Computed values

SiH2Cl2 on Co(0001)-(1×1)-H with H in fcc hollow sites (1.19 intact molecules per nm²) was studied in r2SCAN+rVV10, where its shortest non-bonded adsorbate Cl to surface Co distance equals 3.86 Å, its maximum adsorption-induced Si–Cl bond length change equals 0.003 Å and its maximum adsorption-induced Si–H bond length change equals -0.001 Å.